{"formula": "Ca3 Pd2", "sg": "R3̄", "xc": "r2SCAN meta-GGA", "volume [Å^3/atom]": 25.9}
{"formula": "Ca2 Co3 O8", "sg": "P2/c", "xc": "r²SCAN+U", "E_form [eV per atom]": -1.70}